DFT results

When NbCo2Pb in Fm-3m (on the lattice of NbCo2Sn) is calculated with SCAN, the density of states within about 0.2 eV of the Fermi level is 0.345 states/eV per atom, the mean Fermi velocity is 3.418 10⁵ m/s, the spin polarisation near the Fermi level is 91.26 % and the largest spin moment on one atom is 1.430 μB. We ran v2-sregTM on Y2PdGe in P2_1/m and found that its density of states within about 0.2 eV of the Fermi level is 0.362 states/eV per atom.